Calculations on Al8PAs3Sb4 (C2) with MACE-MPA-0 (machine-learned potential) (remark: without LO-TO splitting) yield a top zone-centre optical mode of 366 cm^-1.

Calculations on scandium thiophosphate (ScPS₄) (P1̄) with rev-vdW-DF2 yield a calculated direct band gap of 1.734 eV.

Calculations on Ca₂MnO₃ (Immm) (+2.4% axial strain in the [010] direction) with PET-OMat-S (machine-learned potential) yield an atomic volume of 13.4 Å³ per atom.

Calculations on ordered ScTe₀.₇₅Se₀.₂₅ (Cmmm) (-2.4% axial strain in the [100] direction) with PET-MAD-S 1.6 (machine-learned potential) yield an atomic volume of 23.9 Å³ per atom.

Calculations on AgCaFeSi₂ (I4̄m2) with OFR2 (remark: not the ground state) yield a DOS within ~0.2 eV of EF of 0.664 states/eV per atom, a spin polarisation near the Fermi level of -30.80 % and a largest single-site spin moment (m_max) of 2.135 μB.

With DFT-LDA, we obtain for Pt2NiAg3 (C2/m) (remark: doubtful: it includes the strain energy of another functional's geometry) a heat of formation of 0.06 eV/atom.

With GGA-PBEsol, we obtain for InGaAsSb (P4/mmm) a DOS within ~0.2 eV of EF of 0.550 states/eV per atom and a ⟨vF⟩ of 8.311 10⁵ m/s.

With r²SCAN, we obtain for AgCoCu₂ (Pmm2) a lattice parameter along the a axis of 2.644 Å, a lattice constant b of 8.697 Å, a c-axis length of 4.494 Å, a crystallographic density Dx of 9.447 g cm⁻³ and an average nearest-neighbor distance of 2.546 Å.

With r²SCAN, we obtain for Ni2In (Cmcm) a heat of formation of -0.04 eV/atom.

With rev-vdW-DF2, we obtain for Hf₂S₆Ti (P3̄1m) a heat of formation of -1.63 eV/atom.

With r2SCAN+D4, we obtain for ordered Zn₄Al₀.₅Ga₀.₅ (C2/m) a DOS within ~0.2 eV of EF of 0.273 states/eV per atom.

With DFT-LDA, we obtain for Co2PdCu2 (C2/m) (spins parallel) a magnetic moment per atom of 0.69 Bohr magnetons per atom.